Calculated properties

r2SCAN predicts that In₂PtLa (Cmcm, no. 63) has a unscreened plasma energy of free electrons of 3.43 eV, a least unscreened plasma energy over polarisations of 3.14 eV, a lowest plasmon of 12.25 eV, a sunlight absorbed by an opaque piece of 44 %, a daylight through a 10 nm film of 21 % and a width of hyperbolic range of 0.00 eV. r2SCAN + spin-orbit coupling gives CdAcSbO (P4/nmm, no. 129) a r2SCAN gap with the coupling of 0.69 eV. r2SCAN gives Al₄Ag₄Ba₃ (I4̄3m, no. 217) a formation energy of -0.24 eV per atom. r2SCAN gives Ba3P4O13 (P1) an electron density of states mass of 0.51 m_e, an effective density of conduction states at 300 K of 9.2e+18 per cm³, a distance to the next conduction band of 0.84 eV, a hole mass of 20 m_e, a hole density of states mass of 19 m_e and an effective density of valence states at 300 K of 2.1e+21 per cm³. r2SCAN + spin-orbit coupling predicts that CaCu5-type Co₅Y has a magnetic anisotropy constant of 6.77 MJ/m³, a magnetic anisotropy energy of 0.70 meV per magnetic atom, a magnetic anisotropy field of 15 T, a magnetic hardness parameter of 2.62, a bound on the energy product of 247 kJ/m³ and a spin magnetisation of 1.11 T. Experiment gives Co5Y (P6/mmm) a magnetic anisotropy constant of 5.5 MJ/m³ (K1) and a saturation magnetisation of 1.06 T (hexagonal). r2SCAN+U gives V₂Y₅O₁₂ (C2/m, no. 12) an electron effective mass of 3.70 electron masses. r2SCAN gives Zn₃AuLa₂ (Pmm2, no. 25) a formation energy of -0.55 eV per atom. r2SCAN gives CaSc2O4 (Fd-3m) a mean Bader basin volume (Ca) of 13.4 Å³, a mean Bader basin volume (Sc) of 8.5 Å³ and a mean Bader basin volume (O) of 15.7 Å³. r2SCAN predicts that Ca₆Si₆O₁₉H₂ xonotlite (P1̄, no. 2) has a formation energy of -3.07 eV per atom. In the lab, Ca6Si6O19H2 (phase not stated) shows a formation enthalpy of -10025 kJ/mol (298 K). r2SCAN+U gives Co₇H₄P₆O₂₄ (P1̄, no. 2) an elastic constant (C11) of 212 GPa, an elastic constant (C12) of 83.4 GPa, an elastic constant (C13) of 68.6 GPa, an elastic constant (C22) of 200 GPa, an elastic constant (C23) of 83.5 GPa and an elastic constant (C33) of 165 GPa. r2SCAN predicts that TcLaBaN₄ (P2₁/m, no. 11) has a quadrupole coupling size (La) of 58.1 MHz, a highest NQR line (La) of 11.8 MHz, a field gradient Vzz (Tc) of -5.46 ×10²¹ V/m², a field gradient's asymmetry (Tc) of 0.02, a quadrupole coupling size (Tc) of 17.0 MHz and a highest NQR line (Tc) of 2.84 MHz. r2SCAN+rVV10 predicts that RuLiCs₂Br₆ (P3̄m1, no. 164) has an electrons per atom (filled shells, Cs 5p) of 6.0, a band centre from the valence band top (filled shells, Cs 5p) of -7.76 eV, an electrons per atom (filled shells, Ru 4d) of 6.8, a band centre from the valence band top (filled shells, Ru 4d) of -2.23 eV, an electrons per atom (filled shells, Br 4p) of 5.5 and a band centre from the valence band top (filled shells, Br 4p) of -2.67 eV.